Computed values

| crystal | symmetry | system | method | remark | result |
|---|---|---|---|---|---|
| Ga1 Ni1 V1 | P6_3/mmc | - | r2SCAN meta-GGA | - | average volume per atom 12.5 Å^3/atom |
| (010) Cd5 Se3 Te2 surface | R3m | 8.8 Å thick | SOGGA | - | ionization potential 5.45 eV |
| Ca2 Cu3 Ge4 Zn1 | P-4m2 | neutral calcium on the copper site (Ca_Cu) (4-fold site), 30-site supercell, all Δμ = 0 relative to the elemental phases | DFT-LDA | doubtful: it includes the strain energy of another functional's geometry | formation enthalpy 0.13 eV |
| Al2 Cu1 Ti3 | P2/m | - | r2SCAN meta-GGA | - | calculated band-gap energy 0.00 eV |
| MgLaZnIn | F-43m | (110) surface, 12.8 Å film | r2SCAN+SOC | - | work function Φ 3.74 eV |
| Al1 Mo2 | P-3m1 | neutral aluminum monovacancy (V_Al), Al-rich environment, 27 atoms per supercell | HSE06 hybrid DFT | doubtful: it includes the strain energy of another functional's geometry | formation enthalpy 3.16 eV |
| (10-10) Ir3 La2 Ru1 surface | P6_3/mmc | 14.1 Å thick | BLYP | - | DOS within ~0.2 eV of E_F 0.843 states/eV per atom |
| Au1 Mg3 Pd2 Y3 | P-62m | - | r2SCAN meta-GGA | - | DOS within ~0.2 eV of E_F 0.781 states/eV per atom |
| Pb4 S3 Te1 | Cm | neutral hydrogen interstitial defect (H_i), supercell of 32 atoms | HSE06 hybrid DFT | - | calculated widest DOS gap near the Fermi level E_F 0.562 eV; calculated energy of the lowest unoccupied state relative to the highest occupied state 0.000 eV |
| Al2 B6 N5 P3 | P3m1 | selenium dopant on a phosphorus site (Se_P) (site 1 of 3), x_Se = 16.7% | PBEsol+SOC | - | net spin magnetization integrated over the cell 0.982 μ_B; highest spin magnetic moment among all atomic sites 0.332 μ_B; maximum magnitude of the site-projected orbital moment 0.001 μ_B |
| Ti2WNb2C5 | R3m | Hf substituting for Nb (site 2 of 2), 1 in 8 | PET-MAD-S 1.6 (machine-learned potential) | - | energy of substitution -0.98 eV |
| Ti6PtSn | Pm-3 | - | r2SCAN meta-GGA | - | DOS within ~0.4 eV of E_F 1.060 states/eV per atom |
| (10-10) NiAs-type cobalt monosulfide surface | - | 8.6 Å thick | DFT (PBEsol) | - | surface energy γ 0.67 J/m² |
| B2 Cd3 O14 P2 Zn3 | P1 | - | r2SCAN meta-GGA | - | alloy formation enthalpy from the Cm parent compounds Zn3BPO7 and Cd3BPO7 0.080 meV atom⁻¹ |
| Nb4 O15 Sr5 | P-3m1 | - | DFT (PBEsol) | - | m_e* 0.77 m0 |
| (110) Rh1 Sn1 Te1 surface | P2_1/c | 8.8 Å thick | HSE06 hybrid DFT | - | electron affinity 4.73 eV |
| Be1 Cd1 S1 Se1 | P3m1 | neutral beryllium on the cadmium site (Be_Cd), 36-site supercell, all Δμ = 0 relative to the elemental phases | DFT (PBEsol) | - | formation enthalpy -0.93 eV |
| Mg2YPd4Al | R-3m | (10-10) surface, 5.2 Å film | HSE06 hybrid DFT | - | work function Φ 3.64 eV |
| Pb3SnSe4 | I4/mmm | neutral Li interstitial, 32-atom cell, from the pure elements | SCAN+rVV10 | doubtful: it includes the strain energy of another functional's geometry | formation enthalpy -0.73 eV |
| Ga1 Pt6 Ta1 | P4/mmm | hafnium dopant on a tantalum site (Hf_Ta), substituted fraction x = 1/4 | HSEsol | - | DOS within ~0.4 eV of E_F 0.233 states/eV per atom |
| NiAg2Cu4 | Cm | - | r2SCAN meta-GGA | - | average volume per atom 13.0 Å^3/atom |
| HfTi4C5 | C2/m | neutral C vacancy (next to 2 Hf and 4 Ti), 30-atom cell, from the pure elements | r2SCAN+SOC | doubtful: it includes the strain energy of another functional's geometry | formation enthalpy 1.04 eV |
| Pt2 Si2 Ti1 Zr1 | Pmc2_1 | - | DFT (PBEsol) | - | lowest optical phonon frequency at Γ (imaginary shown as negative) 78.43 1/cm |
| HfTa2Nb3N6 | P-6m2 | O substituting for N (next to 6 Nb), 1 in 24 | DFT (PBEsol) | - | energy of substitution -0.60 eV |